DFT results

| Formula | Space group | System | Functional | Remark | Result |
|---|---|---|---|---|---|
| strontium nitride | Ia-3 | - | r2SCAN | - | volume 23.0 Å^3/atom |
| Ge2SSc3 | Immm | - | linear response in r2SCAN | - | electron-phonon coupling parameter λel-ph 0.33 |
| chalcopyrite lithium gallium telluride | - | - | r2SCANh | - | volume 29.9 Å^3/atom |
| Cr8O21 | P1 | - | r2SCAN | - | volume 13.9 Å^3/atom |
| AlCoFe14 | Cmmm | - | r2SCAN | - | magnetization M 2.39 μB/atom |
| cubic Cl6Cs2NaSb | - | - | r2SCAN+rVV10 | - | mass density 3.40 g/cc; E_hull (compound itself excluded from the hull) -4 meV atom⁻¹; cohesive energy per atom 3.20 eV/atom |
| Cd2O4Zr | P4322 | - | HSE06 | - | calculated Eg^dir 3.38 eV; calculated energy gap including spin-orbit interaction 3.37 eV; mass density 6.34 g/cc; E_hull (compound itself excluded from the hull) 10 meV atom⁻¹ |
| ordered PrTe0.5S0.5 | R3m | - | r2SCAN+rVV10 | only rough, in a semimetal | ωp,mid/ωp,max (principal values) 1 |
| CdBe4Te5 | I-4m2 | - | r2SCAN+rVV10 | - | bulk modulus B0 57 GPa |
| Ga2O7Sr4 | P21/c | - | r2SCAN | - | mass density 4.99 g/cc; E_hull (compound itself excluded from the hull) 0 meV atom⁻¹; cohesive energy per atom 5.23 eV/atom |
| Sr-åkermanite (Sr2MgSi2O7) | P-421m | (101) surface | r2SCAN | - | ionization potential 5.44 eV |
| Cu2RhZr | Pmmn | (012) face | r2SCAN+rVV10 | - | surface energy γ 2.08 J m-2 |
| CuTe4V2 | Pm | - | r2SCAN, for the best-conducting or the mean polarisation | above a zero of ε1 at 0.80 eV that is too damped to count | energy ħω_pl of the lowest plasma resonance (highest-conductivity or mean polarisation) 17.22 eV |
| Mn12Os17 | I-43m | - | r2SCAN | - | mass density 16.67 g/cc; E_hull (compound itself excluded from the hull) 184 meV atom⁻¹; cohesive energy per atom 6.00 eV/atom; density of states at the Fermi level 0.77 per eV per atom |
| CaAl2Ge2 | P-3m1 | - | PBEsol | - | bulk modulus B0 62 GPa |
| Ag5Cd5Sr2 | Pmmm | - | phonons alone in r2SCAN, at 300 K | - | electron MFP at room temperature from r²SCAN 10.6 nm |